Simulation summary

Formula & Symmetry & System & Functional & Remark & Result \\
\hline
GaAs & - & complex of an oxygen-for-arsenic substitution and hydrogen at an interstitial site, charge +1, spin 1/2, about Cs symmetry, nucleus: Ga with 1 H at 2.26 Å and 3 As at 2.43 to 2.45 Å, with the most spin & PBEsol on HSE06 geometries & this charge is never the stable one & Voronoi atomic spin population ρ 0.249 electrons \\
amorphous oxide with a metal composition of In:Ga:Zn = 1:1:2 & - & O atom (of a hydroxyl; neighbours Zn at 2.00 Å (which has 4 O), Zn at 2.03 Å (4 O), Zn at 2.11 Å (4 O); H at 0.986 Å; 0.99 Å from the defect) at interstitial H (charge -1; as a hydroxyl; nearest metals Zn at 2.4 Å, Zn at 2.5 Å, Zn at 2.5 Å, Ga at 2.5 Å and Zn at 2.9 Å) & r²SCAN & such values missed their lab check; a learned potential made the glass; it may ionize in a larger cell; metals trap two of the electrons, and in HSE06 such forms are almost never as stable as charge +1 & nuclear quadrupole coupling constant C_Q of ¹⁷O -4.13 MHz; EFG asymmetry parameter η 0.31 \\
amorphous oxide with a metal composition of In:Ga:Zn = 1:1:4 & - & O atom (neighbours Zn at 1.89 Å (which has 4 O), Zn at 1.94 Å (4 O), Zn at 1.95 Å (4 O)), defect-free, quenched sample 6 & HSE06 ΔSCF on r2SCAN geometries & not checked against measurements; a learned potential made the glass & ΔBE(O 1s) relative to the O mean in the defect-free film -0.64 eV \\
a-Si:H with C_H = 10 at.% (simulation cell: H$_{12}$Si$_{108}$) & - & reaction Si-Si + H2S → Si-SH + H-Si of one molecule with one Si-Si bond, mean over 3 typical bonds & r2SCAN on r2SCAN+rVV10 geometries & barely checked against measurements; a learned potential made the glass; some cells of the glass have a lower form; probably about 0.2 eV too low, to judge by coupled cluster on molecules; many such bonds gave no path; at some sites the attacked bond doesn't fully break & reaction barrier measured from the free molecule and the empty glass 2.38 eV \\
Fe-doped 2H-WS$_{2}$ (P63/mmc) with 4.17% of W sites substituted (7.7×10²⁰ cm⁻³) & - & bulk layered crystal, periodic array of neutral dopants, at the undoped r2SCAN+rVV10 lattice, site symmetry -6m2 & r2SCAN+rVV10 & not checked against measurements; another form is close in energy, and other methods may prefer it & strain normal to the c axis if the cell were allowed to relax 0.114 %; lattice strain Δa/a$_{0}$ normalised by the number of dopant atoms per unit volume 0.01 Å³; computed band gap change due to dopant-induced lattice strain alone -0.013 eV \\
amorphous oxide with a metal composition of In:Ga:Zn = 2:1:2 & - & O atom (bonded to 1 Ga and 3 Zn; 2.92 Å from the defect) at an O vacancy (charge +2; the missing O was bonded to 3 In and 1 Zn; nearest metals Zn at 2.0 Å, In at 2.2 Å, In at 2.6 Å, Zn at 2.8 Å and In at 3.2 Å) & r²SCAN & not checked against measurements; a learned potential made the glass; without the cell's charged background, about 0.2 eV higher per unit of positive charge; with the core hole its sign may differ & initial-state ΔBE(O 1s) vs. the O mean in the defect-free film 0.17 eV; O 1s BE shift (initial state only, same atom, defective minus pristine) 0.29 eV \\
Al(111) (clean surface) & - & F atom (bonded to 2 Al of the surface; one of 2 alike) of reacted ClF3 (split into Cl (on Al) and 3 × F (on Al)), coverage 0.91 per nm² & r2SCAN on r2SCAN+rVV10 geometries & other products may be lower & net Bader charge of the fluorine atom in the ground state -0.96 e; atoms-in-molecules (AIM) charge on F with the core vacancy present and its charge counted -0.17 e; adsorbate's uptake of Bader electrons in response to core ionisation (overstates the charge transfer) 0.24; max–min spread in initial-state F 1s chemical shifts among like atoms 0.34 eV \\
amorphous In-Zn oxide (In:Zn = 2:1) & - & Zn atom (bonded to 4 O at 1.92 to 2.02 Å), defect-free, quenched sample 5 & HSE06 on r2SCAN geometries & such values missed their lab check; a learned potential made the glass & ⁶⁷Zn quadrupolar coupling constant C_Q 16.8 MHz \\
the reaction AlH3(N(CH3)3)* → AlH3* + N(CH3)3* on Al-terminated RuAl(100) precovered with 1.9 dmbd per nm² & - & 1.61 nm² cell, dmbd: 2,3-dimethylbutadiene & optB88-vdW//rev-vdW-DF2 & the same calculation in rev-vdW-DF2 missed its lab check on clean surfaces' barriers; only an estimate, as no saddle converged & forward activation barrier from the adsorbed reactant 1.08 eV; saddle-point energy with respect to the gaseous reactant -1.04 eV \\
amorphous oxide with a metal composition of In:Ga:Zn = 2:3:1 & - & O atom (bonded to 2 In and 1 Ga; 2.94 Å from the defect) at an O vacancy holding two H (charge 0; as two H on metals; the missing O was bonded to 2 In and 2 Ga; nearest metals Ga at 2.2 Å, In at 2.3 Å, In at 2.4 Å, Ga at 2.5 Å and In at 3.4 Å) & r²SCAN & not checked against measurements; a learned potential made the glass; with the core hole its sign may differ & initial-state ΔBE(O 1s) vs. the O mean in the defect-free film -0.25 eV; O 1s BE shift (initial state only, same atom, defective minus pristine) -0.22 eV \\
4-layer hexagonal (4H) form of RbNbO$_{3}$ & - & stress-free, space group C2221 & r2SCAN+rVV10 & not checked against measurements; the 4H hexagonal cell's phonons weren't tested & shortest unit-cell edge 5.945 angstrom; intermediate unit-cell dimension 6.030 angstrom; longest cell parameter 9.695 angstrom; volume per formula unit 74.88 Å³; maximum atomic displacement from ideal positions 0.27 angstrom \\
decomposition of CH$_{2}$C* into CHC* and H* over Ni/Si-terminated NiSi(010) (lattice constants ordered b < a < c) & - & - & harmonic transition-state theory on RPBE//rev-vdW-DF2 & - & log10 of the forward rate constant in s⁻¹ at 200 °C -1.0; log10 of the forward rate constant in s⁻¹ at 300 °C 1.5; log10 of the forward rate constant in s⁻¹ at 400 °C 3.3; log10(k$_{rev}$/s⁻¹) at 300 °C, per site at unit coverages 7.1 \\
SiH3Cl adsorbed on Si-terminated tetragonal MoSi2(112) precovered with 16.9 F per nm² & - & 1.24 nm² cell & rev-vdW-DF2 & the surface itself rearranges; the layer has a lower arrangement that the search missed; may include a further rebuilding of the surface & longest Si-H bond length in the adsorbate 1.49 angstrom; internal Si-Cl bond length of the adsorbate 2.08 angstrom \\
gaseous TaCl4(hfac) & - & name: tetrachloro(hexafluoroacetylacetonato)tantalum & G0W0@ωB97X-D3(BJ)//ωB97X-D3(BJ) & not checked against measurements & BE of occupied level 1 (levels counted from the highest, degeneracies grouped) 10.7 eV; BE of occupied level 2 (levels counted from the highest, degeneracies grouped) 11.5 eV; BE of occupied level 3 (levels counted from the highest, degeneracies grouped) 11.7 eV; BE of occupied level 4 (levels counted from the highest, degeneracies grouped) 12.1 eV; BE of occupied level 5 (levels counted from the highest, degeneracies grouped) 12.2 eV; BE of occupied level 6 (levels counted from the highest, degeneracies grouped) 12.7 eV \\
beta-Ga$_{2}$O$_{3}$ & C2/m, No. 12 & bismuth-for-gallium substitution, charge +1, spin 1/2, on the Ga site with 6 O at a mean 2.00 Å, about Cs symmetry, nucleus: O with 3 Ga at 1.89 to 2.13 Å and 1 Bi at 2.20 Å, 2.2 Å from the atom with the most spin & DD-PBE0 on HSE06 geometries & the sign means little, as η is near 1 & ¹⁷O C$_{Q}$ -1.85 MHz \\
F-43m GaP host with tin incorporated at 3.12% of the gallium lattice positions (7.7×10²⁰ cm⁻³) & - & periodic array of neutral dopants, at the undoped r2SCAN lattice, no spin-orbit coupling & LAK on r2SCAN geometries & the same calculation in HSE06 missed its lab check & computed host band gap change from the same number of free electrons alone (jellium countercharge, no dopant atoms) 0.000 eV \\
Nb on the Hf sublattice in amorphous HfO$_{2}$/amorphous SiO$_{2}$ between TiN(001) electrodes with 1.7 excess O per square nanometre & - & 2.6 Å from the electrode's outer plane at interface 1 (with the amorphous HfO2), at a site bonded to 1 N + 6 O, 8.6×10¹³ per cm² & LAK & one site in one model; only its sign was checked against measurements & electron barrier shift (positive for an increase in effective work function) 0.01 eV \\
amorphous In-Zn oxide (In:Zn = 5:1) & - & O atom (bonded to 3 In and 1 Zn; 3.31 Å from the defect) at an O vacancy holding one H (charge -1; as H on metal; the missing O was bonded to 3 In; nearest metals In at 1.7 Å, In at 2.0 Å, In at 2.3 Å, In at 2.9 Å and Zn at 3.4 Å) & r²SCAN & such values missed their lab check; a learned potential made the glass; the structure isn't a minimum in HSE06; it may ionize in a larger cell; metals trap two of the electrons, and in HSE06 such forms are almost never as stable as charge +1 & nuclear quadrupole coupling constant C_Q of ¹⁷O 1.59 MHz; EFG asymmetry parameter η 0.68 \\
Si(100)-(2×1), with one H on each dimer atom & - & etch step (*Si)2SiI2 + HI(g) → (*Si)SiI3 + *SiH (HI breaking the Si-Si back bond; once the site has reacted with 1 HI), 1.18 nm² cell & HSE06-D3(BJ)//r2SCAN+rVV10 with a ωB97M-V cluster correction & not checked against measurements & energy of adsorption before reaction (negative = favourable) -0.22 eV; energy change on forming the product from the separated reactants -0.62 eV \\
GaN & - & complex of a manganese-for-gallium substitution and a zinc-for-gallium substitution, charge -1, spin 2, about Cs symmetry, nucleus: Mn with 4 N at 1.89 to 2.01 Å, part of the defect and with the most spin & PBEsol on HSE06 geometries & transition-metal guests' couplings missed their lab check; the orbital term is left out, and may be large & ⁵⁵Mn isotropic hyperfine coupling constant -86.1 MHz; dipolar part T of the ⁵⁵Mn hyperfine interaction (A∥ = a$_{iso}$ + 2T) -18.1 MHz \\
transition state of the gas-phase protolysis Ti(N(CH3)2)3Cp + CH3OH → Ti(N(CH3)2)3(CH3O) + CpH & - & singlet path & ωB97X-D3(BJ) & - & absolute value of the imaginary frequency 1209 cm-1; net Hirshfeld charge on the first reactant moiety -0.02 e \\
AlN & F-43m & Te on N's site at the intrinsic stacking fault on (111), charge +1 & r2SCAN (VASP) & - & Bader charge of Te at the site nearest the fault plane -1.6 e; d$_{min}$(Te–Al) at the site closest to the fault plane 2.391 angstrom; distance of the Te atom from its nominal position when occupying the site nearest the fault plane 0.04 angstrom; Bader charge on Te in the bulk-like region far from the fault -1.5 e; shortest Te–Al bond length far from the fault 2.382 angstrom; off-center displacement of Te far from the fault 0.03 angstrom \\
reaction of H$_{3}$PO$_{4}$ with Ge(OH)$_{3}$–OSiH$_{3}$ (model compound for oxidized SiGe) that cleaves the Ge–O linkage in aqueous solution & - & 2 further explicit waters, etchant at 1 mol/L, associative path & ωB97M-V/SMD//B3LYP-D4 & this method missed its lab check; in ωB97M-V/SMD it lies below a neighboring minimum, so is no barrier from that side & ΔG‡(TS2, H transfer) measured from the separated reactants at 25 °C 32.7 kJ mol⁻¹ \\
reaction SiHCl3* → SiCl3* + H* on Si-terminated MnP-type RhSi(011) (axes b < a < c) precovered with 3.8 CH2CHCH2 per nm² & - & 1.58 nm² cell & rev-vdW-DF2 & the layer has a lower arrangement that the search missed; the layer rearranges into a higher form than its reference, and a lower one may exist; further bonds break past the saddle & stretched Si-H bond length in the TS geometry (bond breaking) 1.57 angstrom; absolute value of the transition-state imaginary frequency, frozen slab 87 cm-1; Bader charge on the adsorbate in the transition state (net) -0.12 e; zero-point energy contribution to the forward activation barrier -0.05 eV \\